Compound; Symmetry; Case; Method; Remark; Result
rutile-type TiO2 with 2 Sc and 1 W substituted on the Ti sublattice per 16-formula-unit cell; -; lowest arrangement found, stress-free, space group Cm, the ideal rutile cell's axes a ≤ b, single domain at 0 K and fixed strain; r2SCAN+rVV10 with PBEsol's Born charges and ε∞; "this method missed its lab check; the rutile cell can't hold a distortion that may lower it; a very soft mode makes the permittivity uncertain along one axis; functionals disagree on how polar it is; the cell is polar, so this may be a frozen ferroelectric's response; undoped rutile TiO2 comes out much too soft"; "mean static relative permittivity 436; static dielectric constant ε0 in the a direction 280; total (electronic + ionic) dielectric constant along b 280; c-axis static dielectric constant 750"
a free-standing (010) film of 6 cation layers cut from polar orthorhombic (Pca21) ZrO2; -; polar axis c, with 2 HF taken up on each face per 27 Å² cell; HSE06 on r2SCAN+rVV10 geometries; "not checked against measurements; sensitive to the arrangement of H"; absolute vacuum-level difference between the two surfaces 0.00 eV
ruthenium monosilicide; Pm-3m, #221; Mn replacing Si (Mn_Si); r²SCAN; "not checked against measurements; may not be converged with the cell's size"; solution energy of Mn relative to bulk Mn and bulk Si -0.05 eV
the reaction CH2CH* → CH2C* + H* on Al/Cu-terminated η2-CuAl(001) (axes b < c < a); -; -; rev-vdW-DF2; not checked against measurements; surface reaction energy ΔE, each adsorbate in its own cell 0.62 eV
substitutional W on an Ga site with added F near the amorphous HfO2/amorphous InGaZnO4 interface; -; 1.4 Å into the amorphous InGaZnO4 from interface 1; HISS; "one site in one model; shallow levels aren't counted; includes a wider rearrangement of the stack"; "equilibrium charge state for EF = E_VBM of a-InGaZnO4 2 e; stable charge state at the CBM of amorphous InGaZnO4 1 e"
hafnium(IV) silicate; I4_1/amd, #141; Bi replacing Hf (Bi_Hf), charge 0, spin 1/2, about D2d symmetry, nucleus: O with 1 Si at 1.63 Å, 1 Hf at 2.12 Å and 1 Bi at 2.35 Å, 2.35 Å from the atom with the most spin, mean of 4 alike; r2SCAN on HSE06 geometries; in a test radical the isotropic part was over 25% off the all-electron value; "¹⁷O Fermi contact term -15.4 MHz; electron–nuclear dipolar coupling constant T for ¹⁷O (A∥ = A_iso + 2T) -10.5 MHz"
(111) face of bare aluminum; -; ordered monolayer of the phosphonic acid C6H7O3P (R-PO(OH)2 → RPO3* + H2, R = phenyl), 4.84 molecules per nm², 2 per cell; rev-vdW-DF2; the molecules pull a cation off the surface, and may etch it; "average number of bonds to the surface 3 per molecule; mean bonding distance between oxygen in the molecule and aluminum in the surface 1.80 Å"
α-cristobalite SiO2 (101) with silanol number αOH = 4.9 nm⁻² (single silanols); -; "C atom (bonded to 3 C and Y; one of 3 alike) of intact adsorbed Y(EtCp)3, coverage 0.61 per nm²"; HSE06 ΔSCF on r2SCAN+rVV10 geometries; not checked against measurements; core-level C 1s binding-energy shift (relative to C bonded to 3 C and Y in gaseous Y(EtCp)3) -0.51 eV